DFT results

* bare (100)-oriented germanium surface with asymmetric dimers in a primitive (2×2) pattern, surface Ge atom (bonded to 3 Ge, and to Al of the adsorbate; 0.2 Å below the adsorbate-free surface's top heavy atom) beside the adsorbed product of the step AlMe2(OiPr) → AlMe(OiPr)* + Me*, θ = 0.78 nm⁻²: r2SCAN+rVV10 (remark: the product may have lower forms) smallest bond length d(Ge–Ge) 2.48 angstrom, Ge-Ge bond length (max) 2.61 angstrom, distance from surface Ge to the bonded Al atom of the adsorbate 2.43 angstrom